First-principles data

We ran r2SCAN+rVV10 + harmonic transition-state theory on rescaled rev-vdW-DF2 geometries and vibrations on inward fluorine diffusion at MoSi<sub>2</sub>(112) (tetragonal phase, Si-terminated) (F coverage 9.7 nm⁻² (8 per cell), least strongly bound atom, lowest-energy adsorption site → lowest-energy subsurface site (depth ≤ 2.15 Å), others stay on the surface) (remark: not checked against measurements; a whole plane shifted sideways, so it may depend on the slab's size; a lower route may have been missed; rough, as the saddle is mainly a motion of other atoms) and found that its log₁₀(k/s⁻¹) at 200 °C is -56.4, its log₁₀(k/s⁻¹) at 300 °C is -44.3 and its log₁₀(k/s⁻¹) at 400 °C is -35.9.

We ran harmonic transition-state theory on r2SCAN+rVV10//rev-vdW-DF2 on the decomposition of AlH(CH<sub>3</sub>)<sub>2</sub>* to Al(CH<sub>3</sub>)<sub>2</sub>* + H* over Al/Sc-terminated Al<sub>3</sub>Sc(111) in the presence of preadsorbed atomic chlorine (8.6 atoms/nm²) (supercell area of 1.16 nm²) (remark: the same calculation in rev-vdW-DF2 missed its lab check on clean surfaces' barriers; the saddle has no imaginary mode on a rigid slab; the layer rearranges into a higher form than its reference, and a lower one may exist) and found that its log10(k<sub>1</sub>/s⁻¹), forward step, T = 200 °C is 12.2, its log10(k<sub>1</sub>/s⁻¹), forward step, T = 300 °C is 12.2 and its log10(k<sub>1</sub>/s⁻¹), forward step, T = 400 °C is 12.3.

When the N<sub>O</sub>–F<sub>O</sub> pair in HfO<sub>2</sub> (hafnia) (Pca2<sub>1</sub>, orthorhombic) (net charge +1, electron spin 1/2, host O sites with 3 bonds to Hf averaging 2.10 Å and 3 averaging 2.10 Å, symmetry close to C1) is calculated with PBEsol on HSE06 geometries (remark: the electron may be partly the host's own), the total spin population on the F atoms is 0.00 electrons, the total spin population on the Hf atoms is -0.01 electrons, the total spin population on the N atoms is 0.76 electrons and the total spin population on the O atoms is 0.25 electrons.

When the etch step *ZnF + HCl(g) → *ZnF-Cl + H (on 1 F), where Cl is shared with Zn (HCl splitting its H-Cl bond) on fluorinated wurtzite ZnO(0001), with 5.6 bridging F per nm² (at a site with one Zn that starts bonded to O at 1.93, O at 1.93, O at 1.94 and F at 2.07 Å, 1.08 nm² cell) is calculated with r2SCAN+rVV10 (remark: the polar slab has an unscreened field; charges from the smooth valence density), the net charge of the gas-derived atoms from Bader analysis of the adsorbed product state is 0.11 e.

When [VF<sub>5</sub>(H<sub>2</sub>O)]⁻(aq) (doublet state, octahedral geometry) is calculated with B3LYP-D4/C-PCM with no outer waters, the minimum vanadium-to-fluorine bond distance is 1.793 angstrom, the longest bonded V–F distance is 1.861 angstrom and the d(V–OH2) is 2.175 angstrom.

When the band of the Si-O stretch of OH bonded to Si (mixed with the bend of OH bonded to Si; motion of the slab's own bonds; 10 modes per cell) at the reacting site before the step O-H* + RuCpEt(CO)2 → O-Ru(C5H5)(CO)2* + C2H6 on alpha-cristobalite SiO<sub>2</sub> (101) surface carrying 4.9 × 10¹⁴ single silanols/cm² (1.6 nm² surface cell) is calculated with r2SCAN+rVV10 (remark: such values missed their lab check in r2SCAN+rVV10), the lowest harmonic frequency in the band is 888 cm^-1, the ω<sub>harm</sub> (highest mode of the band) is 957 cm^-1, the harmonic wavenumber ν̃ probed by a surface-normal electric field is 935 cm^-1 and the harmonic vibrational frequency (E ∥ surface) is 912 cm^-1.

We ran LAK on r2SCAN geometries on an In atom (bonded to 5 O; 2.82 Å from the defect) at interstitial H (charge -1; as a hydroxyl; nearest metals Zn at 2.4 Å, In at 2.5 Å, In at 2.5 Å, Ga at 2.7 Å and Ga at 2.7 Å) in amorphous indium gallium zinc oxide with an atomic ratio of In:Ga:Zn = 2:3:1 (remark: such values missed their lab check, which had only other elements; a learned potential made the glass; metals trap two of the electrons, and in HSE06 such forms are almost never as stable as charge +1) and found that its C_Q(¹¹⁵In) is 166 MHz.

When the reaction CHCHCHCHC* → CHCHCH* + CHC* on Si-terminated Mo5Si3(110) is calculated with rev-vdW-DF2 (remark: not checked against measurements), the reaction energy with each species adsorbed separately is 0.24 eV.

We ran r²SCAN on an In atom (bonded to 6 O; to 5 O without the defect; 3.68 Å from the defect) at an O vacancy holding one H (charge -1; as H on metal; the missing O was bonded to 3 In and 1 Ga; nearest metals Ga at 1.7 Å, In at 1.9 Å, In at 2.4 Å, In at 2.5 Å and In at 3.6 Å) in amorphous indium gallium oxide with an atomic In:Ga ratio of 3:1 (remark: not checked against measurements; a learned potential made the glass; it may ionize in a larger cell; metals trap two of the electrons, and in HSE06 such forms are almost never as stable as charge +1; without the cell's charged background, about 0.2 eV higher per unit of positive charge; with the core hole its sign may differ) and found that its In 1s BE shift (initial state only) vs. mean In BE of the defect-free film is -0.39 eV and its defect-induced initial-state shift in the In 1s binding energy of the same atom is -0.41 eV.

When an α-In2Se3-type monolayer of In2SeTe2 (Se-In-Te-In-Te from the bottom) (the polar form is the one with its fourfold metal below, in a form that is polar, but stacked as AbBaC, on the polar form's lattice) is calculated with GGA-PBEsol (remark: not checked against measurements; rough, as the gap is nearly or fully closed; the gap closes away from the polar form, so it's sensitive to the k-mesh), the energy relative to the polar phase is 6.14 meV per 5-atom cell.

We ran r2SCAN+rVV10//rev-vdW-DF2 on the reaction N<sub>2</sub>H<sub>4</sub>* → NH<sub>2</sub>NH* + H* on Ru(0001) precovered with 2.9 TMM per nm² (1.02 nm² cell, tmm: trimethylenemethane) (remark: not checked against measurements) and found that its reaction energy with each species adsorbed separately is -0.64 eV.

When S<sub>P</sub> in InAlP<sub>2</sub> (P-4m2, tetragonal) is calculated with HSE, the shortest S–Al bond length, q = +1 is 2.42 angstrom, the S displacement from the ideal lattice site, charge state +1 is 0.01 angstrom, the shortest S–Al bond length, q = -1 is 2.24 angstrom and the S displacement from the ideal lattice site, charge state -1 is 0.70 angstrom.